Relaxed structures from a DFT study of a neutral C atom on As's site in clean GaAs(001)-c(4×4)β, strained by −3.0% in its plane

They can include metastable forms and reference structures, such as a clean host or a free molecule. Learned potentials proposed many of the starting structures, and made any amorphous part.

A slab (As61CGa48H12, net moment 1 μB), relaxed in r2SCAN+rVV10 with the first 28 atoms held:
122
Lattice="10.9565 0 0 0 10.9565 0 0 0 32.5" pbc="T T F"
H 3.302 0.563 6
H 8.78 0.563 6
H 4.915 2.176 6
H 10.394 2.176 6
H 0.563 3.302 6
H 6.041 3.302 6
H 3.302 6.041 6
H 8.78 6.041 6
H 4.915 7.654 6
H 10.394 7.654 6
H 0.563 8.78 6
H 6.041 8.78 6
As 4.109 1.37 7.02
As 9.587 1.37 7.02
As 1.37 4.109 7.02
As 6.848 4.109 7.02
As 4.109 6.848 7.02
As 9.587 6.848 7.02
As 1.37 9.587 7.02
As 6.848 9.587 7.02
Ga 0 0 8.461
Ga 5.478 0 8.461
Ga 2.739 2.739 8.461
Ga 8.217 2.739 8.461
Ga 0 5.478 8.461
Ga 5.478 5.478 8.461
Ga 2.739 8.217 8.461
Ga 8.217 8.217 8.461
As 1.383 1.33 9.908
As 6.862 1.33 9.912
As 4.069 4.122 9.913
As 9.548 4.122 9.907
As 1.384 6.808 9.912
As 6.862 6.809 9.906
As 4.069 9.602 9.907
As 9.548 9.601 9.914
Ga 5.438 2.698 11.327
Ga 10.916 2.699 11.318
Ga 5.438 8.177 11.314
Ga 10.918 8.177 11.327
Ga 2.662 5.402 11.402
Ga 8.141 5.402 11.39
Ga 2.662 10.879 11.393
Ga 8.14 10.881 11.403
As 4.061 1.319 12.786
As 9.544 1.331 12.787
As 1.292 4.034 12.831
As 6.781 4.044 12.828
As 4.07 6.807 12.783
As 9.537 6.797 12.783
As 1.305 9.517 12.832
As 6.771 9.51 12.828
Ga 2.687 2.669 14.254
Ga 8.178 2.689 14.258
Ga 5.423 5.442 14.255
Ga 10.881 5.426 14.258
Ga 8.165 8.146 14.252
Ga 2.708 8.159 14.258
Ga 5.407 10.9 14.258
Ga 10.899 10.917 14.253
As 1.318 1.31 15.717
As 6.796 1.312 15.681
As 4.052 4.06 15.681
As 9.526 4.061 15.733
As 1.32 6.788 15.681
As 6.799 6.791 15.725
As 4.053 9.533 15.733
As 9.526 9.534 15.681
Ga 5.418 2.68 17.116
Ga 2.674 5.411 17.127
Ga 10.913 8.171 17.114
Ga 8.164 10.906 17.125
Ga 10.904 2.68 17.174
Ga 8.156 5.43 17.196
Ga 5.436 8.163 17.186
Ga 2.674 10.897 17.185
As 4.052 1.345 18.596
As 9.533 1.277 18.603
As 1.341 4.048 18.604
As 6.772 4.014 18.599
As 4.018 6.776 18.591
As 9.578 6.818 18.598
As 1.273 9.529 18.611
As 6.815 9.574 18.607
Ga 8.154 2.641 20.036
Ga 5.349 5.352 20.018
Ga 10.945 5.434 20.043
Ga 2.645 8.15 20.036
Ga 8.26 8.256 20.027
Ga 5.43 10.948 20.043
Ga 2.671 2.668 20.093
Ga 10.894 10.897 20.111
As 6.806 6.805 21.255
As 9.622 3.959 21.41
As 3.958 9.622 21.41
As 1.306 1.305 21.547
As 6.785 1.329 21.566
As 4.018 4.019 21.595
As 1.33 6.784 21.566
As 9.564 9.565 21.662
Ga 8.19 5.411 22.597
Ga 5.413 8.192 22.595
Ga 10.913 2.676 23.039
Ga 2.674 10.911 23.04
Ga 8.253 0.131 23.091
Ga 5.295 2.538 23.07
Ga 2.537 5.294 23.071
Ga 0.132 8.253 23.09
As 6.738 4.335 24.211
As 4.336 6.739 24.209
As 9.406 6.715 24.219
As 6.716 9.406 24.22
As 3.918 1.301 24.65
As 9.578 1.428 24.664
As 1.301 3.917 24.652
As 1.427 9.577 24.666
C 6.062 6.062 24.828
As 7.356 7.356 25.542
As 8.463 3.338 25.757
As 10.364 5.069 25.755
As 3.339 8.461 25.756
As 5.068 10.364 25.755

A slab (As61CGa48H12, net moment 1 μB), relaxed in r2SCAN+rVV10 with the first 28 atoms held:
122
Lattice="10.9565 0 0 0 10.9565 0 0 0 32.5" pbc="T T F"
H 3.302 0.563 6
H 8.78 0.563 6
H 4.915 2.176 6
H 10.394 2.176 6
H 0.563 3.302 6
H 6.041 3.302 6
H 3.302 6.041 6
H 8.78 6.041 6
H 4.915 7.654 6
H 10.394 7.654 6
H 0.563 8.78 6
H 6.041 8.78 6
As 4.109 1.37 7.02
As 9.587 1.37 7.02
As 1.37 4.109 7.02
As 6.848 4.109 7.02
As 4.109 6.848 7.02
As 9.587 6.848 7.02
As 1.37 9.587 7.02
As 6.848 9.587 7.02
Ga 0 0 8.461
Ga 5.478 0 8.461
Ga 2.739 2.739 8.461
Ga 8.217 2.739 8.461
Ga 0 5.478 8.461
Ga 5.478 5.478 8.461
Ga 2.739 8.217 8.461
Ga 8.217 8.217 8.461
As 1.383 1.33 9.908
As 6.862 1.33 9.911
As 4.069 4.122 9.915
As 9.548 4.122 9.907
As 1.384 6.808 9.912
As 6.861 6.809 9.906
As 4.069 9.601 9.907
As 9.548 9.601 9.915
Ga 5.439 2.697 11.327
Ga 10.916 2.699 11.318
Ga 5.438 8.177 11.316
Ga 10.918 8.176 11.327
Ga 2.66 5.402 11.403
Ga 8.141 5.402 11.389
Ga 2.662 10.879 11.393
Ga 8.14 10.882 11.403
As 4.062 1.318 12.786
As 9.543 1.332 12.787
As 1.292 4.034 12.833
As 6.784 4.041 12.827
As 4.067 6.807 12.784
As 9.538 6.797 12.783
As 1.305 9.517 12.831
As 6.771 9.512 12.828
Ga 5.421 5.436 14.249
Ga 2.69 2.669 14.253
Ga 8.182 2.692 14.263
Ga 10.878 5.424 14.26
Ga 8.168 8.15 14.25
Ga 2.706 8.161 14.261
Ga 5.405 10.898 14.26
Ga 10.898 10.916 14.25
As 1.317 1.309 15.712
As 6.795 1.314 15.68
As 4.054 4.057 15.683
As 9.529 4.062 15.745
As 1.316 6.788 15.681
As 6.798 6.788 15.71
As 4.051 9.534 15.738
As 9.529 9.535 15.683
Ga 5.419 2.676 17.122
Ga 2.671 5.411 17.124
Ga 10.912 8.169 17.119
Ga 8.165 10.911 17.121
Ga 10.918 2.679 17.181
Ga 8.148 5.437 17.195
Ga 5.437 8.15 17.175
Ga 2.666 10.901 17.188
As 4.044 1.347 18.602
As 9.537 1.281 18.6
As 1.359 4.047 18.615
As 6.765 4.025 18.6
As 4.017 6.771 18.587
As 9.564 6.826 18.602
As 1.279 9.522 18.617
As 6.817 9.561 18.587
Ga 8.171 2.67 20.025
Ga 5.32 5.336 20.029
Ga 10.935 5.43 20.027
Ga 2.661 8.148 20.045
Ga 8.252 8.269 20.04
Ga 5.412 10.91 20.015
Ga 2.703 2.689 20.124
Ga 10.885 10.885 20.104
As 6.765 6.819 21.242
As 9.626 3.983 21.422
As 3.982 9.597 21.44
As 1.319 1.288 21.521
As 6.782 1.308 21.481
As 1.324 6.776 21.544
As 4.039 4.028 21.677
As 9.554 9.577 21.681
Ga 8.157 5.461 22.573
Ga 5.415 8.154 22.669
Ga 10.951 2.651 23.015
Ga 2.677 10.912 23.032
Ga 8.232 0.196 23.063
Ga 5.362 2.466 23.06
Ga 2.463 5.291 23.104
Ga 0.149 8.249 23.071
As 6.99 4.089 24.185
As 9.411 6.724 24.2
As 4.187 6.808 24.245
As 6.728 9.445 24.219
As 3.931 1.3 24.637
As 1.356 9.644 24.645
As 9.405 1.639 24.675
As 1.262 3.881 24.688
C 8.687 3.441 24.835
As 9.982 4.728 25.58
As 5.97 5.858 25.707
As 7.714 7.714 25.686
As 3.241 8.518 25.77
As 5.052 10.364 25.764

A slab (As61CGa48H12), relaxed in r2SCAN+rVV10 with the first 28 atoms held:
122
Lattice="10.9565 0 0 0 10.9565 0 0 0 32.5" pbc="T T F"
H 3.302 0.563 6
H 8.78 0.563 6
H 4.915 2.176 6
H 10.394 2.176 6
H 0.563 3.302 6
H 6.041 3.302 6
H 3.302 6.041 6
H 8.78 6.041 6
H 4.915 7.654 6
H 10.394 7.654 6
H 0.563 8.78 6
H 6.041 8.78 6
As 4.109 1.37 7.02
As 9.587 1.37 7.02
As 1.37 4.109 7.02
As 6.848 4.109 7.02
As 4.109 6.848 7.02
As 9.587 6.848 7.02
As 1.37 9.587 7.02
As 6.848 9.587 7.02
Ga 0 0 8.461
Ga 5.478 0 8.461
Ga 2.739 2.739 8.461
Ga 8.217 2.739 8.461
Ga 0 5.478 8.461
Ga 5.478 5.478 8.461
Ga 2.739 8.217 8.461
Ga 8.217 8.217 8.461
As 1.384 1.33 9.908
As 6.861 1.331 9.911
As 4.069 4.123 9.914
As 9.547 4.123 9.906
As 1.383 6.809 9.911
As 6.862 6.808 9.906
As 4.068 9.603 9.906
As 9.548 9.601 9.913
Ga 5.44 2.7 11.332
Ga 10.915 2.699 11.32
Ga 5.437 8.177 11.316
Ga 10.918 8.178 11.331
Ga 2.66 5.402 11.404
Ga 8.138 5.399 11.395
Ga 2.663 10.88 11.398
Ga 8.14 10.882 11.403
As 4.063 1.321 12.786
As 9.543 1.331 12.785
As 1.291 4.034 12.83
As 6.781 4.042 12.838
As 4.066 6.809 12.781
As 9.537 6.796 12.781
As 1.304 9.518 12.835
As 6.77 9.512 12.825
Ga 2.689 2.672 14.259
Ga 8.183 2.683 14.273
Ga 5.414 5.443 14.264
Ga 10.878 5.424 14.264
Ga 8.164 8.146 14.253
Ga 2.708 8.16 14.268
Ga 5.41 10.901 14.264
Ga 10.897 10.921 14.262
As 1.321 1.315 15.716
As 6.799 1.305 15.691
As 4.045 4.062 15.69
As 9.533 4.057 15.741
As 1.318 6.784 15.682
As 6.794 6.796 15.719
As 4.056 9.537 15.734
As 9.524 9.532 15.68
Ga 5.423 2.684 17.13
Ga 10.908 8.166 17.122
Ga 8.165 10.893 17.149
Ga 10.926 2.689 17.2
Ga 2.661 5.411 17.152
Ga 8.138 5.421 17.197
Ga 5.443 8.172 17.201
Ga 2.676 10.903 17.196
As 9.551 1.27 18.594
As 4.05 1.353 18.6
As 6.767 4.017 18.607
As 4.026 6.779 18.584
As 9.555 6.811 18.58
As 1.282 9.522 18.601
As 6.818 9.563 18.638
As 1.351 4.051 18.651
Ga 8.168 2.628 20.038
Ga 5.327 5.355 20.045
Ga 2.656 8.151 20.046
Ga 5.425 0.012 20.072
Ga 10.889 5.43 20.066
Ga 8.249 8.209 20.071
Ga 10.908 10.888 20.113
Ga 2.725 2.688 20.157
As 6.816 6.739 21.299
As 9.558 3.982 21.437
As 3.996 9.596 21.421
As 1.322 1.304 21.534
As 1.3 6.792 21.526
As 6.778 1.359 21.56
As 9.573 9.545 21.634
As 4.081 4.025 21.673
Ga 5.421 8.131 22.638
Ga 7.99 5.23 22.766
Ga 2.734 -0.001 23.037
Ga 8.235 0.106 23.04
Ga 10.868 2.64 23.018
Ga 2.48 5.308 23.053
Ga 0.14 8.252 23.092
Ga 5.673 2.846 23.22
C 6.915 4.232 24.097
As 9.407 6.666 24.145
As 4.191 6.765 24.177
As 6.767 9.351 24.206
As 4.141 1.323 24.531
As 9.493 1.417 24.618
As 1.239 3.908 24.609
As 1.42 9.65 24.638
As 8.173 3.354 25.444
As 6.019 5.513 25.392
As 7.666 7.529 25.64
As 10.23 4.977 25.703
As 3.309 8.497 25.741
As 5.115 10.363 25.734

A slab (As61CGa48H12, net moment 1 μB), relaxed in r2SCAN+rVV10 with the first 28 atoms held:
122
Lattice="10.9565 0 0 0 10.9565 0 0 0 32.5" pbc="T T F"
H 3.302 0.563 6
H 8.78 0.563 6
H 4.915 2.176 6
H 10.394 2.176 6
H 0.563 3.302 6
H 6.041 3.302 6
H 3.302 6.041 6
H 8.78 6.041 6
H 4.915 7.654 6
H 10.394 7.654 6
H 0.563 8.78 6
H 6.041 8.78 6
As 4.109 1.37 7.02
As 9.587 1.37 7.02
As 1.37 4.109 7.02
As 6.848 4.109 7.02
As 4.109 6.848 7.02
As 9.587 6.848 7.02
As 1.37 9.587 7.02
As 6.848 9.587 7.02
Ga 0 0 8.461
Ga 5.478 0 8.461
Ga 2.739 2.739 8.461
Ga 8.217 2.739 8.461
Ga 0 5.478 8.461
Ga 5.478 5.478 8.461
Ga 2.739 8.217 8.461
Ga 8.217 8.217 8.461
As 1.384 1.33 9.908
As 6.862 1.33 9.912
As 4.069 4.122 9.914
As 9.548 4.123 9.907
As 1.383 6.808 9.912
As 6.862 6.808 9.907
As 4.069 9.601 9.907
As 9.548 9.601 9.914
Ga 5.438 2.695 11.327
Ga 10.916 2.699 11.317
Ga 5.438 8.177 11.314
Ga 10.918 8.177 11.327
Ga 2.661 5.402 11.402
Ga 8.14 5.401 11.391
Ga 2.664 10.88 11.393
Ga 8.141 10.882 11.402
As 4.064 1.315 12.789
As 9.544 1.331 12.786
As 1.292 4.035 12.831
As 6.78 4.04 12.828
As 4.067 6.809 12.782
As 9.538 6.797 12.784
As 1.304 9.519 12.831
As 6.771 9.512 12.827
Ga 2.688 2.668 14.251
Ga 8.179 2.686 14.259
Ga 5.417 5.437 14.25
Ga 10.881 5.425 14.26
Ga 8.166 8.149 14.25
Ga 2.707 8.164 14.258
Ga 5.411 10.896 14.264
Ga 10.899 10.919 14.253
As 1.318 1.313 15.716
As 6.801 1.31 15.687
As 4.049 4.057 15.682
As 9.525 4.06 15.734
As 1.319 6.792 15.681
As 6.795 6.788 15.711
As 4.055 9.53 15.739
As 9.527 9.536 15.681
Ga 5.42 2.68 17.118
Ga 2.669 5.412 17.125
Ga 10.91 8.173 17.116
Ga 8.17 10.904 17.134
Ga 10.908 2.683 17.176
Ga 8.146 5.431 17.186
Ga 5.434 8.143 17.184
Ga 2.68 10.909 17.185
As 9.543 1.282 18.609
As 4.055 1.355 18.604
As 6.768 4.023 18.599
As 1.33 4.068 18.611
As 4.03 6.745 18.6
As 9.562 6.817 18.59
As 1.287 9.528 18.601
As 6.815 9.552 18.596
Ga 8.159 2.66 20.029
Ga 2.655 8.135 20.017
Ga 8.244 8.235 20.033
Ga 5.431 10.922 20.024
Ga 2.686 2.713 20.09
Ga 5.341 5.32 20.06
Ga 10.908 5.437 20.051
Ga 10.92 10.901 20.101
As 6.794 6.785 21.291
As 9.59 3.981 21.444
As 3.969 9.594 21.394
As 1.331 1.338 21.517
As 6.784 1.323 21.517
As 1.305 6.804 21.542
As 9.567 9.563 21.62
As 4.014 4.008 21.679
Ga 5.419 8.183 22.633
Ga 8.118 5.382 22.68
Ga 2.73 0.03 23.009
Ga 8.274 0.147 23.025
Ga 10.92 2.67 23.022
Ga 5.209 2.354 23.078
Ga 2.484 5.344 23.077
Ga 0.147 8.306 23.067
C 4.29 0.832 23.938
As 6.772 4.1 24.239
As 9.414 6.733 24.211
As 4.128 6.918 24.222
As 6.756 9.46 24.183
As 9.655 1.336 24.627
As 1.284 3.931 24.64
As 1.349 9.767 24.62
As 4.933 10.728 25.373
As 5.847 5.909 25.692
As 7.677 7.714 25.691
As 3.282 8.716 25.706
As 8.515 3.212 25.755
As 10.346 5.047 25.758

A slab (As61CGa48H12), relaxed in r2SCAN+rVV10 with the first 28 atoms held:
122
Lattice="10.9565 0 0 0 10.9565 0 0 0 32.5" pbc="T T F"
H 3.302 0.563 6
H 8.78 0.563 6
H 4.915 2.176 6
H 10.394 2.176 6
H 0.563 3.302 6
H 6.041 3.302 6
H 3.302 6.041 6
H 8.78 6.041 6
H 4.915 7.654 6
H 10.394 7.654 6
H 0.563 8.78 6
H 6.041 8.78 6
As 4.109 1.37 7.02
As 9.587 1.37 7.02
As 1.37 4.109 7.02
As 6.848 4.109 7.02
As 4.109 6.848 7.02
As 9.587 6.848 7.02
As 1.37 9.587 7.02
As 6.848 9.587 7.02
Ga 0 0 8.461
Ga 5.478 0 8.461
Ga 2.739 2.739 8.461
Ga 8.217 2.739 8.461
Ga 0 5.478 8.461
Ga 5.478 5.478 8.461
Ga 2.739 8.217 8.461
Ga 8.217 8.217 8.461
As 1.384 1.33 9.91
As 6.862 1.33 9.909
As 4.069 4.123 9.911
As 9.548 4.123 9.906
As 1.384 6.808 9.909
As 6.862 6.808 9.912
As 4.069 9.602 9.906
As 9.547 9.601 9.911
Ga 5.44 2.699 11.327
Ga 10.914 2.7 11.325
Ga 5.434 8.18 11.326
Ga 10.916 8.175 11.327
Ga 2.663 5.404 11.402
Ga 8.144 5.399 11.4
Ga 2.664 10.879 11.399
Ga 8.14 10.88 11.402
As 4.065 1.322 12.785
As 9.54 1.327 12.785
As 1.296 4.039 12.828
As 6.783 4.034 12.831
As 4.06 6.809 12.787
As 9.546 6.797 12.787
As 1.301 9.514 12.828
As 6.77 9.519 12.831
Ga 2.692 2.674 14.258
Ga 8.174 2.672 14.277
Ga 5.424 5.442 14.257
Ga 10.897 5.431 14.277
Ga 8.163 8.145 14.257
Ga 2.69 8.156 14.277
Ga 5.413 10.915 14.277
Ga 10.895 10.913 14.258
As 1.319 1.311 15.701
As 6.797 1.311 15.723
As 4.055 4.064 15.681
As 9.531 4.056 15.718
As 1.319 6.79 15.723
As 6.797 6.789 15.713
As 4.048 9.538 15.718
As 9.524 9.532 15.682
Ga 5.425 2.717 17.162
Ga 10.91 2.681 17.174
Ga 2.711 5.42 17.173
Ga 8.16 5.418 17.193
Ga 5.424 8.166 17.183
Ga 10.873 8.165 17.163
Ga 2.675 10.904 17.184
Ga 8.16 10.868 17.173
As 4.055 1.346 18.587
As 9.534 1.286 18.587
As 1.343 4.052 18.594
As 6.759 4.086 18.632
As 4.09 6.763 18.625
As 9.498 6.825 18.625
As 1.282 9.53 18.594
As 6.822 9.496 18.631
Ga 8.163 2.678 20.022
Ga 10.904 5.425 20.023
Ga 2.681 8.159 20.023
Ga 5.422 10.907 20.023
Ga 2.718 2.715 20.095
Ga 10.867 10.87 20.095
Ga 5.592 5.595 20.2
Ga 7.992 7.99 20.2
C 6.793 6.792 21.245
As 9.525 4.059 21.427
As 4.058 9.526 21.427
As 1.315 1.313 21.479
As 6.793 1.314 21.488
As 1.315 6.792 21.488
As 4.094 4.095 21.557
As 9.489 9.49 21.557
Ga 7.94 5.644 22.385
Ga 5.645 7.941 22.385
Ga 8.265 0.104 23.013
Ga 5.32 2.524 23.012
Ga 10.893 2.693 22.966
Ga 2.524 5.319 23.014
Ga 0.104 8.266 23.012
Ga 2.692 10.891 22.967
As 6.849 4.224 24.054
As 9.36 6.736 24.053
As 4.225 6.849 24.053
As 6.736 9.36 24.054
As 3.941 1.278 24.567
As 9.644 1.351 24.567
As 1.278 3.94 24.569
As 1.35 9.643 24.569
As 8.494 3.266 25.605
As 10.319 5.092 25.605
As 5.876 5.876 25.605
As 7.709 7.709 25.605
As 3.266 8.493 25.605
As 5.091 10.319 25.606

A slab (As61CGa48H12), relaxed in r2SCAN+rVV10 with the first 28 atoms held:
122
Lattice="10.9565 0 0 0 10.9565 0 0 0 32.5" pbc="T T F"
H 3.302 0.563 6
H 8.78 0.563 6
H 4.915 2.176 6
H 10.394 2.176 6
H 0.563 3.302 6
H 6.041 3.302 6
H 3.302 6.041 6
H 8.78 6.041 6
H 4.915 7.654 6
H 10.394 7.654 6
H 0.563 8.78 6
H 6.041 8.78 6
As 4.109 1.37 7.02
As 9.587 1.37 7.02
As 1.37 4.109 7.02
As 6.848 4.109 7.02
As 4.109 6.848 7.02
As 9.587 6.848 7.02
As 1.37 9.587 7.02
As 6.848 9.587 7.02
Ga 0 0 8.461
Ga 5.478 0 8.461
Ga 2.739 2.739 8.461
Ga 8.217 2.739 8.461
Ga 0 5.478 8.461
Ga 5.478 5.478 8.461
Ga 2.739 8.217 8.461
Ga 8.217 8.217 8.461
As 1.384 1.33 9.907
As 6.862 1.33 9.91
As 4.069 4.122 9.918
As 9.548 4.122 9.904
As 1.384 6.808 9.91
As 6.862 6.808 9.904
As 4.068 9.602 9.904
As 9.548 9.601 9.915
Ga 5.441 2.694 11.336
Ga 10.917 2.7 11.32
Ga 5.436 8.176 11.316
Ga 10.919 8.175 11.332
Ga 2.659 5.405 11.41
Ga 8.14 5.4 11.391
Ga 2.664 10.881 11.395
Ga 8.14 10.883 11.407
As 4.063 1.313 12.79
As 9.545 1.334 12.786
As 1.287 4.036 12.833
As 6.788 4.04 12.831
As 4.066 6.814 12.786
As 9.538 6.793 12.781
As 1.308 9.519 12.83
As 6.767 9.511 12.824
Ga 8.163 8.145 14.25
Ga 2.695 2.677 14.258
Ga 8.19 2.691 14.277
Ga 5.416 5.435 14.257
Ga 10.869 5.42 14.276
Ga 2.71 8.171 14.276
Ga 5.403 10.886 14.276
Ga 10.903 10.922 14.256
As 1.326 1.317 15.708
As 6.792 1.314 15.675
As 4.053 4.061 15.686
As 1.322 6.783 15.675
As 6.795 6.787 15.709
As 9.526 9.534 15.666
As 9.524 4.061 15.768
As 4.054 9.531 15.768
Ga 5.429 2.681 17.137
Ga 2.675 5.423 17.148
Ga 10.908 8.166 17.106
Ga 8.159 10.902 17.117
Ga 10.946 2.688 17.207
Ga 8.11 5.425 17.229
Ga 5.431 8.115 17.219
Ga 2.683 10.939 17.218
As 9.528 1.286 18.569
As 4.039 1.408 18.633
As 1.405 4.035 18.641
As 6.698 4.054 18.646
As 4.059 6.7 18.64
As 9.56 6.816 18.576
As 1.283 9.524 18.576
As 6.812 9.556 18.585
Ga 8.146 2.662 20
Ga 10.945 5.432 20.015
Ga 2.666 8.142 20.001
Ga 8.219 8.215 20.034
Ga 5.429 10.948 20.016
Ga 10.899 10.902 20.059
Ga 2.879 2.876 20.279
Ga 5.135 5.136 20.258
As 6.731 6.729 21.219
As 1.352 1.35 21.412
As 9.598 3.989 21.387
As 3.989 9.598 21.388
As 6.748 1.378 21.501
C 4.016 4.016 21.515
As 1.379 6.746 21.501
As 9.56 9.56 21.604
Ga 8.152 5.431 22.621
Ga 5.434 8.153 22.619
Ga 5.09 2.759 22.701
Ga 2.759 5.087 22.702
Ga 10.937 2.631 22.945
Ga 2.63 10.935 22.947
Ga 8.232 0.172 23.019
Ga 0.173 8.232 23.018
As 6.799 4.162 24.134
As 4.164 6.798 24.132
As 9.455 6.742 24.153
As 6.743 9.454 24.154
As 3.923 1.393 24.42
As 1.395 3.921 24.422
As 9.669 1.34 24.573
As 1.34 9.667 24.575
As 8.554 3.25 25.638
As 10.47 5.026 25.607
As 5.919 5.92 25.626
As 7.738 7.736 25.641
As 3.252 8.551 25.637
As 5.026 10.469 25.606

A slab (As61CGa48H12), relaxed in r2SCAN+rVV10 with the first 28 atoms held:
122
Lattice="10.9565 0 0 0 10.9565 0 0 0 32.5" pbc="T T F"
H 3.302 0.563 6
H 8.78 0.563 6
H 4.915 2.176 6
H 10.394 2.176 6
H 0.563 3.302 6
H 6.041 3.302 6
H 3.302 6.041 6
H 8.78 6.041 6
H 4.915 7.654 6
H 10.394 7.654 6
H 0.563 8.78 6
H 6.041 8.78 6
As 4.109 1.37 7.02
As 9.587 1.37 7.02
As 1.37 4.109 7.02
As 6.848 4.109 7.02
As 4.109 6.848 7.02
As 9.587 6.848 7.02
As 1.37 9.587 7.02
As 6.848 9.587 7.02
Ga 0 0 8.461
Ga 5.478 0 8.461
Ga 2.739 2.739 8.461
Ga 8.217 2.739 8.461
Ga 0 5.478 8.461
Ga 5.478 5.478 8.461
Ga 2.739 8.217 8.461
Ga 8.217 8.217 8.461
As 1.385 1.329 9.907
As 6.862 1.33 9.91
As 4.069 4.122 9.911
As 9.547 4.123 9.912
As 1.383 6.808 9.91
As 6.863 6.807 9.905
As 4.068 9.602 9.909
As 9.548 9.601 9.911
Ga 5.44 2.698 11.329
Ga 10.919 2.695 11.325
Ga 5.439 8.175 11.319
Ga 10.916 8.175 11.329
Ga 2.661 5.401 11.402
Ga 8.138 5.405 11.402
Ga 2.662 10.882 11.401
Ga 8.143 10.883 11.402
As 4.063 1.324 12.787
As 9.546 1.324 12.788
As 1.299 4.033 12.832
As 6.775 4.042 12.833
As 4.067 6.804 12.78
As 9.538 6.804 12.789
As 1.3 9.516 12.831
As 6.775 9.513 12.824
Ga 2.699 2.677 14.273
Ga 8.187 2.69 14.264
Ga 5.406 5.434 14.271
Ga 10.879 5.419 14.264
Ga 2.704 8.156 14.261
Ga 8.171 8.163 14.271
Ga 5.413 10.902 14.261
Ga 10.893 10.906 14.273
As 1.319 1.312 15.707
As 6.804 1.312 15.677
As 4.046 4.064 15.722
As 9.53 4.057 15.733
As 1.318 6.783 15.677
As 6.797 6.79 15.705
As 4.054 9.532 15.717
As 9.523 9.541 15.722
Ga 5.457 2.684 17.148
Ga 10.906 8.133 17.148
Ga 10.917 2.674 17.193
Ga 2.637 5.416 17.178
Ga 8.144 5.434 17.198
Ga 5.435 8.156 17.177
Ga 2.679 10.9 17.179
Ga 8.163 10.942 17.178
As 4.06 1.346 18.576
As 9.519 1.343 18.643
As 6.829 4.002 18.624
As 1.286 4.066 18.65
As 4.031 6.776 18.587
As 9.583 6.754 18.617
As 1.282 9.525 18.583
As 6.809 9.554 18.595
Ga 5.373 5.345 20.019
Ga 2.637 8.141 20.037
Ga 8.243 8.208 20.019
Ga 5.441 10.95 20.037
Ga 2.687 2.68 20.079
Ga 10.902 10.901 20.079
Ga 8.373 2.875 20.209
Ga 10.708 5.214 20.209
C 9.538 4.046 21.314
As 6.853 6.731 21.29
As 3.96 9.624 21.421
As 1.253 1.376 21.486
As 6.848 1.373 21.462
As 1.255 6.736 21.462
As 4.043 4.02 21.593
As 9.564 9.541 21.593
Ga 8.379 5.205 22.422
Ga 10.643 2.943 22.6
Ga 5.437 8.149 22.596
Ga 2.608 0.019 23.016
Ga 8.252 0.132 23.008
Ga 5.352 2.479 23.031
Ga 2.495 5.332 23.008
Ga 0.15 8.233 23.031
As 6.938 4.124 24.079
As 9.46 6.646 24.079
As 4.165 6.84 24.157
As 6.745 9.419 24.159
As 9.731 1.462 24.358
As 1.166 3.854 24.36
As 3.939 1.298 24.61
As 1.33 9.645 24.611
As 5.943 5.83 25.557
As 7.756 7.641 25.558
As 8.565 3.179 25.661
As 10.405 5.02 25.662
As 3.237 8.519 25.706
As 5.065 10.347 25.705
